According to MACE-MPA-0+D3(BJ) (machine-learned potential), BiKSe2 (R3m) (remark: without LO-TO splitting) has a highest Γ-point phonon frequency of 190 1/cm.
At the GGA-PBEsol level, AlTi5 (Cmmm) (remark: without LO-TO splitting) shows a highest Γ-point phonon frequency of 303 1/cm.
At the EAM (force field) level, NiTa (P4/nmm) (+1.5% biaxial (001) strain at constant perpendicular cell length) (remark: without LO-TO splitting) shows a highest Γ-point phonon frequency of 217 1/cm.
At the rVV10 level, ordered Hf0.8Zr0.2S1.8Te0.2 (P3m1) ([11-20] axis strained uniaxially by +3%) (remark: without LO-TO splitting) shows a highest Γ-point phonon frequency of 321 1/cm.